DFT results

[PBEsol] Ti2MnF9 (space group P-3m1): lattice constant a = 5.539 Å, unit-cell edge length c = 6.867 Å, theoretical density = 2.927 g/cc, average distance from each atom to its closest neighbor = 1.910 Å
[r2SCAN] Ti3MoAl2 (space group P-3m1, #164), uniaxially strained by +0.75% along [0001]: strain energy per atom = 0.575 meV atom⁻¹, σ (uniaxial, tension positive) = 1.876 GPa
[HSE12s] VHfS4 (space group I-4), spins alternating (110) planes: largest on-site spin moment = 1.087 μB
[HSE06] Na2CuSnCl6 (space group R3, #146): density of states within about 0.2 eV of the Fermi energy = 0.161 states/eV per atom
[PBEsol+DMFT] WFe2Ni (space group P4/mmm, #123): long-time d-shell moment in the paramagnet (maximum over sites) = 0.504 μB, largest instantaneous d-shell magnetic moment = 1.821 μB, quasiparticle mass enhancement = 1.664
[r2SCAN] ordered Ta0.6Nb0.4C (space group Immm, #71), (010) in-plane biaxial strain of +2.25%: calculated band gap = 0.0 eV
[optB88-vdW] V2Ir (space group Fd-3m), on the lattice of Cr2Ir: calculated band gap = 0.0 eV; vs lab value: unstrained V2Ir (phase not stated): band gap 0 eV (a metal, no gap)
[WC] SbAsTe3 (space group P21/m, #11), lattice fixed to that of BiAsTe3: calculated direct gap Eg,dir = 0.484 eV
[PET-OMAD-S (machine-learned potential)] Ge6SSe4Te (space group Cm, #8), pressurized to 4.5 GPa: volume per atom = 21 A^3/atom
[PBEsol] ZrV3N4 (space group Cmmm, #65): volume per atom = 9 A^3/atom
[SevenNet-l3i5 (machine-learned potential)] Lu9Al3SO2 (space group P-3m1, #164) (remark: without LO-TO splitting): top zone-centre optical mode = 350 cm^-1
[PET-MAD-S 1.6 (machine-learned potential)] Mg2SnS2Te (space group P3m1): C44 = 27.29 GPa, Poisson's ratio from the Hill-averaged bulk and shear moduli = 0.289, longitudinal wave speed cL in a polycrystal = 4.524 km/s, transverse elastic wave velocity in the polycrystal = 2.464 km/s, ΘD (elastic) = 289.1 K
[PBEsol] Co3In2 (space group P-3m1, #164): lowest optical phonon frequency at Γ (imaginary shown as negative) = 91.53 cm^-1
[PBEsol] KBiRu2O6 (space group P4/mmm, #123): heat of formation = -1.2 eV per atom
[PBEsol] TaSiC2 (space group Pmm2, #25): volume per atom = 11 A^3/atom
[HSE06] Ta6MoW4Rh (space group Imm2, #44): density of states within about 0.4 eV of the Fermi energy = 0.445 states/eV per atom
[PBEsol] Ru7Ni3 (space group C2/m, #12): theoretical density = 11.69 g/cc, average distance from each atom to its closest neighbor = 2.572 Å, lattice constant a = 13.32 Å, unit-cell edge length b = 3.688 Å, unit-cell edge length c = 5.211 Å, conventional-cell β = 101.2 °
[mBJ] CO (space group Pnma), at 0.5 GPa: median optical transition energy = 11.62 eV
[PBEsol+DMFT] V2CSb (space group P63/mmc), on the lattice of Ti2CSb: long-time d-shell moment in the paramagnet (maximum over sites) = 0.287 μB, largest instantaneous d-shell magnetic moment = 1.849 μB, quasiparticle mass enhancement = 1.283
[r2SCAN+D3(BJ)] C6H6INO (space group P21, #4), pressurized to 1.5 GPa (remark: doubtful: the cell isn't fully relaxed): average electron effective mass = 4.17 m_0
[r2SCAN] Fr3HI2 (space group P-3m1, #164) (remark: doubtful): direction-averaged hole mass mh (harmonic mean) = 8.231 m_0
[DD-r2SCANH] CCl2Se4 (space group Pna21, #33): calculated direct gap Eg,dir = 3.137 eV
[LDA] La2MnO4 (space group I4/mmm, #139) (remark: doubtful: it includes the strain energy of another functional's geometry): heat of formation = -3.0 eV per atom
[rev-vdW-DF2] PdS2Br6 (space group P-1, #2): heat of formation = -0.4 eV per atom
[G0W0+BSE] As2SO2 (space group P1, #1), P1 ordering, 56% unlike pairs: binding energy of the first direct exciton = 0.863 eV, spectral position of the lowest-energy bright exciton = 4.083 eV, real part of the complex refractive index at 589 nm with excitonic effects = 2.098
[HSE06] WCo7 (space group Fm-3m, #225), (001) in-plane biaxial strain of +1%: density of states within about 0.2 eV of the Fermi energy = 0.451 states/eV per atom, spin polarisation near the Fermi level = 50.12 %, largest on-site spin moment = 1.905 μB
[WC] Si7Ge2Sn5 (space group R3m, #160), -2.4% (10-10) biaxial strain, out-of-plane dimension fixed: calculated band gap = 0.0 eV
[r2SCAN] Ba3NiO4 (space group R-3c, #167): heat of formation = -2.4 eV per atom
[optB86b-vdW] ZrAuIn (space group P-43m) (remark: doubtful: it includes the strain energy of another functional's geometry): heat of formation = -0.2 eV per atom
[HISS] LuAlSi2 (space group P-3m1, #164): density of states within about 0.2 eV of the Fermi energy = 0.251 states/eV per atom
[SG4] Li10Zn4O9 (space group P42/nmc), +1.5% biaxial strain in the (001) plane: direction-averaged hole mass mh (harmonic mean) = 1.607 m_0
[B1WC] C2Br4 (space group P21/c, #14), pressurized to 2 GPa: calculated band gap = 4.3 eV